RPBE on rescaled r2SCAN geometries run on Pt2Si (I4/mmm, No. 139), unsupported (101) film with a thickness of 2.96 nm, made, atomic layers: 27, termination: Pt on Si (both faces), unrelaxed first interlayer spacing: 0.82 Å, temperature: 300 K, current direction: [010] (remark: not checked against measurements) finished: ballistic conductance per width (Fermi level shifted by -0.2 eV) = 16.2 G₀/nm, ballistic conductance per width (Fermi level shifted by -0.1 eV) = 15.7 G₀/nm, ballistic conductance per width (Fermi level shifted by +0.1 eV) = 15.5 G₀/nm, ballistic conductance per width (Fermi level shifted by +0.2 eV) = 15.8 G₀/nm
HSE06-D3(BJ)//r2SCAN+rVV10 run on Ge(001)-(2×1) with no spectator adsorbates around the reaction site, reaction B(C2H5)2* → BC2H5* + H* + C2H4(g) (β-hydride elimination; the group's β H atom goes to a surface Ge atom that is three or more bonds from its site) at the two atoms of one dimer (Ge-B(C2H5)2 and Ge-H), surface supercell of 2.56 nm² (remark: not checked against measurements; a spin crossing wasn't calculated; the saddle covers only part of the step) finished: overall barrier (largest rise from any state to a later one, desorption included) = 2.62 eV
HSE06 at r2SCAN's lattice run on wurtzite GaN (P63mc), Be on Ga's site next to Si on Ga's site, charge 0, Cs symmetry, local vibrational mode: the highest of 9, mainly a stretch of N-Si finished: harmonic wavenumber = 817 cm-1
PBEsol run on individual Au atom on an uncovered InAs(110) substrate (remark: the same calculation in r2SCAN+rVV10 missed its lab check on metal adatoms; the adatom is metastable, as it's lower once it enters or rearranges the surface) finished: adsorption energy from the free atom (negative if bound) = -2.535 eV